Simulation summary

When the point defect Zn_Ga in beta-Ga2O3 [C2/m] (tetrahedral Ga site, charge -1, no free-carrier scattering, 1e20 defects/cm³, averaged over directions) is calculated with PBEsol (partly with r2SCAN force constants) + T-matrix and Boltzmann transport (remark: the same calculation in r2SCAN missed its lab check on dopants that give free carriers; the defect's scattering is probably a little low), the lattice thermal conductivity at 300 K (free paths limited by boundaries to 20 nm) is 5.55 W/(m K), the lattice thermal conductivity at 300 K (free paths limited by boundaries to 100 nm) is 8.96 W/(m K) and the lattice thermal conductivity at 300 K (free paths limited by boundaries to 1000 nm) is 13.4 W/(m K).

When Be on In's site in zinc-blende InAs [F-43m] (charge -1, no free-carrier scattering) is calculated with PBEsol (partly with r2SCAN force constants) + T-matrix and Boltzmann transport (remark: the same calculation in r2SCAN missed its lab check on dopants that give free carriers; the defect's scattering is probably a little low; the host's gap nearly or wholly closes in this functional), the lattice thermal conductivity at 300 K (1e17 defects/cm³) is 20.8 W/(m K), the lattice thermal conductivity at 300 K (1e18 defects/cm³) is 20.7 W/(m K), the lattice thermal conductivity at 300 K (1e19 defects/cm³) is 19.6 W/(m K), the lattice thermal conductivity at 300 K (1e20 defects/cm³) is 14.5 W/(m K) and the lattice thermal conductivity at 300 K (1e21 defects/cm³) is 6.68 W/(m K).

When Be on Al's site in zinc-blende AlP [F-43m] (charge -1, no free-carrier scattering) is calculated with r2SCAN + T-matrix and Boltzmann transport (remark: this method missed its lab check on dopants that give free carriers; the defect's scattering is probably a little low), the lattice thermal conductivity at 300 K (1e17 defects/cm³) is 106 W/(m K), the lattice thermal conductivity at 300 K (1e18 defects/cm³) is 105 W/(m K), the lattice thermal conductivity at 300 K (1e19 defects/cm³) is 102 W/(m K), the lattice thermal conductivity at 300 K (1e20 defects/cm³) is 82.6 W/(m K) and the lattice thermal conductivity at 300 K (1e21 defects/cm³) is 45.0 W/(m K).

We ran HSE06 (partly with r2SCAN force constants) + T-matrix and Boltzmann transport on the point defect Ir_C in 4H-SiC [P6_3mc] (4H polytype, quasi-cubic (k) C site, charge +1, no free-carrier scattering, 1e20 defects/cm³) (remark: the same calculation in r2SCAN missed its lab check on dopants that give free carriers; the defect's scattering is probably a little low; from a small supercell, whose images affect the defect strongly) and found that its lattice thermal conductivity at 300 K (perpendicular to c) is 145 W/(m K) and its lattice thermal conductivity at 300 K (along c) is 124 W/(m K).

We ran r2SCAN + T-matrix and Boltzmann transport on the point defect Be_B in zinc-blende BP (charge -1, no free-carrier scattering, 1e20 defects/cm³) (remark: this method missed its lab check on dopants that give free carriers) and found that its lattice thermal conductivity at 300 K (with only the defect's mass change) is 471 W/(m K) and its lattice thermal conductivity at 300 K (with only the defect's force-constant change) is 342 W/(m K).

When Nb on In's site in bixbyite In2O3 [Ia-3] (C2-symmetric In site, charge +2, no free-carrier scattering, 1e20 defects/cm³) is calculated with HSE06 (partly with r2SCAN force constants) + T-matrix and Boltzmann transport (remark: the same calculation in r2SCAN missed its lab check on dopants that give free carriers), the lattice thermal conductivity at 300 K (with only the defect's mass change) is 12.7 W/(m K).

We ran r2SCAN + T-matrix and Boltzmann transport on H on As's site in cubic BAs [F-43m] (charge -1, 1 unpaired electron, H relaxed off the site, no free-carrier scattering, 1e20 defects/cm³) (remark: this method missed its lab check on dopants that give free carriers; leaves out scattering by the defect's spin or reorientation) and found that its lattice thermal conductivity at 300 K (free paths limited by boundaries to 20 nm) is 16.1 W/(m K), its lattice thermal conductivity at 300 K (free paths limited by boundaries to 100 nm) is 35.0 W/(m K) and its lattice thermal conductivity at 300 K (free paths limited by boundaries to 1000 nm) is 57.9 W/(m K).

We ran r2SCAN + T-matrix and Boltzmann transport on the point defect As_Al in alpha-Al2O3 (neutral, averaged over directions) (remark: this method missed its lab check) and found that its lattice thermal conductivity at 300 K (1e17 defects/cm³) is 39.5 W/(m K), its lattice thermal conductivity at 300 K (1e18 defects/cm³) is 39.3 W/(m K), its lattice thermal conductivity at 300 K (1e19 defects/cm³) is 37.7 W/(m K), its lattice thermal conductivity at 300 K (1e20 defects/cm³) is 29.5 W/(m K) and its lattice thermal conductivity at 300 K (1e21 defects/cm³) is 15.4 W/(m K).

When the point defect Si_As in zinc-blende GaAs (charge -1, no free-carrier scattering, 1e20 defects/cm³) is calculated with r2SCAN + T-matrix and Boltzmann transport (remark: this method missed its lab check on dopants that give free carriers; the defect's scattering is probably a little low), the lattice thermal conductivity at 300 K (with only the defect's force-constant change) is 40.1 W/(m K).

When Nb on In's site in ZnInGaO4 [R3m] (ordered model, charge +2, no free-carrier scattering, 1e20 defects/cm³, averaged over directions) is calculated with HSE06 (partly with r2SCAN force constants) + T-matrix and Boltzmann transport (remark: the same calculation in r2SCAN missed its lab check on dopants that give free carriers; the defect's scattering is probably a little low; the change in the bonds probably reaches beyond the atoms calculated; the real, disordered material conducts heat much less well), the lattice thermal conductivity at 300 K (with only the defect's force-constant change) is 20.0 W/(m K).

We ran r2SCAN + T-matrix and Boltzmann transport on Ta on Si's site in β-Si3N4 [P63/m] (charge +1, no free-carrier scattering, averaged over directions) (remark: this method missed its lab check on dopants that give free carriers; the defect's scattering is probably a little low; rough, as it's largely extrapolated to long waves; this method makes the pure crystal's conductivity far too high) and found that its lattice thermal conductivity at 300 K (1e21 defects/cm³) is 17.8 W/(m K).

When the point defect Li_Hf in m-HfO2 (charge -3, no free-carrier scattering, 1e20 defects/cm³, axes a < b < c) is calculated with HSE06 (partly with r2SCAN force constants) + T-matrix and Boltzmann transport (remark: the same calculation in r2SCAN missed its lab check on dopants that give free carriers; the defect's scattering is probably a little low; the host's anharmonic force constants fit less well than usual; rough, as an atom is too loosely held to be harmonic), the lattice thermal conductivity at 300 K (along a) is 9.45 W/(m K), the lattice thermal conductivity at 300 K (along b) is 10.1 W/(m K) and the lattice thermal conductivity at 300 K (perpendicular to a and b) is 8.28 W/(m K).